r²SCAN-D4//ωB97X-D3(BJ) predicts that the reactant complex of the gas-phase reaction Al(CH3CH(CH3)O)(CH3)2 + Si(NH2)(OSiH3)3 → Al(NHSi(OSiH3)3)(CH3CH(CH3)O)(CH3) + CH4 (singlet; second reactant: a molecular model of an amino group on oxide; surface modeled: silicon oxynitride) (remark: not checked against measurements) has an enthalpy at 298 K relative to the separated reactants of -110.3 kJ/mol.

r²SCAN-D4//ωB97X-D3(BJ) gives the product adduct in the gas-phase ligand-exchange reaction of AlF3 with Al(CH3)3 to give Al(CH3)F2 and Al(CH3)2F (S = 0) (remark: not checked against measurements) an enthalpy at 298 K relative to the separated reactants of -233.6 kJ/mol.

PBE0-D3(BJ)//ωB97X-D3(BJ) gives the product adduct in the gas-phase ligand-exchange reaction of WOF4 with SiH2Cl2 to give WOClF3 and SiH2ClF (S = 0) (remark: not checked against measurements) an enthalpy at 298 K relative to the separated reactants of -46.1 kJ/mol.

PBE0-D3(BJ)//ωB97X-D3(BJ) gives the product complex of the gas-phase ligand exchange Pt(CH3)2(cod) + BH3 → PtH(CH3)(cod) + BH2CH3 (singlet; cod: 1,5-cyclooctadiene) (remark: not checked against measurements) an enthalpy at 298 K relative to the separated reactants of -150.3 kJ/mol.

r²SCAN-D4//ωB97X-D3(BJ) predicts that the product complex of the gas-phase reaction NH3 + Si(OH)3(Si(OH)3) → SiH(OH)3 + Si(OH)3(NH2) (singlet; second reactant: a molecular model of an oxygen vacancy, which is an Si-Si bond; surface modeled: silica) (remark: not checked against measurements) has an enthalpy at 298 K relative to the separated reactants of -140.1 kJ/mol.

PBE0-D3(BJ)//ωB97X-D3(BJ) predicts that the product adduct in the gas-phase ligand-exchange reaction of NbF5 with Al(CH3)3 to give Nb(CH3)F4 and Al(CH3)2F (S = 0) (remark: not checked against measurements) has an enthalpy at 298 K relative to the separated reactants of -154.5 kJ/mol.

r²SCAN-D4//ωB97X-D3(BJ) gives the precursor complex of the gas-phase NH3 + Si(O)(OSiH3)2 reaction yielding Si(OH)(NH2)(OSiH3)2 (singlet; second reactant: a molecular model of a silanone, which is an Si=O; surface modeled: silica) (remark: not checked against measurements) an enthalpy at 298 K relative to the separated reactants of -138.1 kJ/mol.

PW6B95-D3(BJ)//ωB97X-D3(BJ) predicts that the product adduct in the gas-phase ligand-exchange reaction of Zn(CH3)2 with AlH3 to give ZnH(CH3) and AlH2(CH3) (S = 0) (remark: not checked against measurements) has an enthalpy at 298 K relative to the separated reactants of -117.9 kJ/mol.

PW6B95-D3(BJ)//ωB97X-D3(BJ) predicts that the reactant adduct in the vapor-phase protolysis step Al(CH3)3 + HCOOH → Al(HCOO)(CH3)2 + CH4 (S = 0) (remark: not checked against measurements) has an enthalpy at 298 K relative to the separated reactants of -77.8 kJ/mol.

PBE0-D3(BJ)//ωB97X-D3(BJ) gives the reactant complex of the gas-phase abstraction AlH(CH3)2 + H → AlH(CH2)(CH3) + H2 (doublet) (remark: not checked against measurements) an enthalpy at 298 K relative to the separated reactants of -50.4 kJ/mol.

PBE0-D3(BJ)//ωB97X-D3(BJ) predicts that the reactant adduct in the vapor-phase protolysis step Al(C2H5)3 + HCOOH → Al(C2H5)2(HCOO) + C2H6 (S = 0) (remark: not checked against measurements) has an enthalpy at 298 K relative to the separated reactants of -82.4 kJ/mol.

ωB97M-V//ωB97X-D3(BJ) gives the reactant complex of the gas-phase reaction Hf(N(CH3)2)4 + SiH3NHSiH3 → Hf(N(SiH3)2)(N(CH3)2)3 + HN(CH3)2 (singlet; second reactant: a molecular model of an imide bridge; surface modeled: silicon nitride) (remark: not checked against measurements) an enthalpy at 298 K relative to the separated reactants of -42.8 kJ/mol.